Computed values

* interstitial H2O (molecular or as 2 OH) in low-density amorphous InGaZnO$_{4}$ (ρ = 5.24 g/cm³), at a site beside a void where it rests at charge 0 as two hydroxyls, with O bonded to Zn at 2.04 Å, In at 2.15 Å, In at 2.61 Å, and O bonded to Zn at 1.90 Å, Zn at 2.00 Å: DD-PBE0 (remark: a learned potential made the glass; not checked against measurements, and a related check on crystals missed; one site in one model) energy of two hydroxyls relative to the intact molecule -0.53 eV